Task: estimate the DFT-HSE06 result for the Sc_Zr–C_O pair in baddeleyite (ZrO2) (charge +1, spin 1, on the O site with 3 Zr at a mean 2.09 Å, about C1 symmetry, nucleus: O with 3 Zr at 2.04 to 2.13 Å, 2.74 Å from the atom with the most spin).
Answer: principal ¹⁷O hyperfine value (smallest in size) -4.75 MHz, principal ¹⁷O hyperfine value (middle in size) -5.01 MHz, principal ¹⁷O hyperfine value (largest in size) -14.9 MHz and core-polarization part of the isotropic ¹⁷O hyperfine coupling 2.58 MHz

Task: estimate the DFT-HSE06 result for C on Al's site next to Zn on Al's site in alpha-Al2O3 (space group R-3c) (charge -1, spin 1/2, about C1 symmetry, nucleus: O with 1 C at 1.40 Å and 3 Al at 1.97 to 2.12 Å, 1.4 Å from the atom with the most spin).
Answer: principal ¹⁷O hyperfine value (smallest in size) -2.54 MHz, principal ¹⁷O hyperfine value (middle in size) -5.32 MHz, principal ¹⁷O hyperfine value (largest in size) -41.2 MHz and core-polarization part of the isotropic ¹⁷O hyperfine coupling 7.22 MHz

Q: What does DFT-HSE06 give for the Ru_Sn defect in cassiterite (SnO2) (charge +1, spin 3/2, about D2h symmetry, nucleus: O with 1 Ru at 1.95 Å and 2 Sn at 2.11 to 2.13 Å, 1.95 Å from the atom with the most spin, mean of 4 alike)?
A: The principal ¹⁷O hyperfine value (smallest in size) is -1.49 MHz, the principal ¹⁷O hyperfine value (middle in size) is 4.99 MHz, the principal ¹⁷O hyperfine value (largest in size) is -13.9 MHz and the core-polarization part of the isotropic ¹⁷O hyperfine coupling is 5.22 MHz.

Task: estimate the DFT-HSE06 result for C on O's site next to Sc on Hf's site in monoclinic HfO2 (space group P21/c) (charge +1, spin 1, on the O site with 3 Hf at a mean 2.08 Å, about C1 symmetry, nucleus: O with 4 Hf at 2.16 to 2.29 Å, 2.65 Å from the atom with the most spin) (remark: the ground state is unsure).
Answer: principal ¹⁷O hyperfine value (smallest in size) -2.77 MHz, principal ¹⁷O hyperfine value (middle in size) -3.42 MHz, principal ¹⁷O hyperfine value (largest in size) -9.10 MHz and core-polarization part of the isotropic ¹⁷O hyperfine coupling 1.46 MHz

Q: What does DFT-HSE06 give for Pt on Ti's site in rutile TiO2 (space group P42/mnm) (charge +2, spin 1, about C1 symmetry, nucleus: O with 1 Pt at 1.96 Å and 2 Ti at 1.97 to 1.99 Å, 2.52 Å from the atom with the most spin, mean of 2 alike)?
A: The principal ¹⁷O hyperfine value (smallest in size) is 2.97 MHz, the principal ¹⁷O hyperfine value (middle in size) is 5.57 MHz, the principal ¹⁷O hyperfine value (largest in size) is -13.1 MHz and the core-polarization part of the isotropic ¹⁷O hyperfine coupling is 3.87 MHz.

Task: estimate the DFT-HSE06 result for the Co_Hf defect in ordered Hf0.5Zr0.5O2 (space group Pc) (polar orthorhombic phase, Hf and Zr in alternate (001) planes, charge 0, spin 5/2, about C1 symmetry, nucleus: O with 1 Co at 2.00 Å, 1 Hf at 2.35 Å and 1 Zr at 2.37 Å, 2.0 Å from the atom with the most spin) (remark: a lower, rearranged state exists).
Answer: principal ¹⁷O hyperfine value (smallest in size) 0.06 MHz, principal ¹⁷O hyperfine value (middle in size) 6.82 MHz, principal ¹⁷O hyperfine value (largest in size) -66.7 MHz and core-polarization part of the isotropic ¹⁷O hyperfine coupling 24.2 MHz

Task: estimate the DFT-HSE06 result for Ga on Si's site next to S on O's site in alpha-quartz SiO2 (space group P3221) (charge +2, spin 1/2, about C1 symmetry, nucleus: O with 2 Si at 1.59 to 1.63 Å, 3.85 Å from the atom with the most spin).
Answer: principal ¹⁷O hyperfine value (smallest in size) -2.34 MHz, principal ¹⁷O hyperfine value (middle in size) -2.43 MHz, principal ¹⁷O hyperfine value (largest in size) -4.42 MHz and core-polarization part of the isotropic ¹⁷O hyperfine coupling 0.36 MHz

Task: estimate the DFT-HSE06 result for the H_i–O_P pair in InP (charge +1, spin 1/2, about C3v symmetry, nucleus: O with 1 H at 0.99 Å and 3 In at 2.39 to 2.41 Å, part of the defect, 0.99 Å from the atom with the most spin) (remark: this charge is never the stable one).
Answer: principal ¹⁷O hyperfine value (smallest in size) -114 MHz, principal ¹⁷O hyperfine value (middle in size) -114 MHz, principal ¹⁷O hyperfine value (largest in size) -142 MHz and core-polarization part of the isotropic ¹⁷O hyperfine coupling 4.21 MHz

Q: What does DFT-HSE06 give for the Ni_Mg defect in MgO (charge +1, spin 1/2, about D4h symmetry, nucleus: O with 5 Mg at 2.09 to 2.11 Å and 1 Ni at 2.13 Å, 2.13 Å from the atom with the most spin, mean of 2 alike)?
A: The principal ¹⁷O hyperfine value (smallest in size) is -31.6 MHz, the principal ¹⁷O hyperfine value (middle in size) is -31.6 MHz, the principal ¹⁷O hyperfine value (largest in size) is -78.3 MHz and the core-polarization part of the isotropic ¹⁷O hyperfine coupling is 12.0 MHz.

Q: What does DFT-HSE06 give for the Hf_Ga–Ca_Ga pair in beta-Ga2O3 (space group C2/m) (charge +1, spin 1/2, on the Ga site with 6 O at a mean 2.00 Å and the Ga site with 6 O at a mean 2.00 Å, about C1 symmetry, nucleus: O with 2 Ga at 1.91 to 2.07 Å and 1 Ca at 2.29 Å, with the most spin)?
A: The principal ¹⁷O hyperfine value (smallest in size) is 68.5 MHz, the principal ¹⁷O hyperfine value (middle in size) is 71.7 MHz, the principal ¹⁷O hyperfine value (largest in size) is -306 MHz and the core-polarization part of the isotropic ¹⁷O hyperfine coupling is 106 MHz.